Computed values

Compound	Space group	Method	Remark	Highest zone-center phonon frequency [cm⁻¹]
Sn5C4O	R-3m	MACE-MPA-0 (machine-learned potential)	without LO-TO splitting	388
CsMnCoCl6	P312	MACE-MPA-0 (machine-learned potential)	without LO-TO splitting	255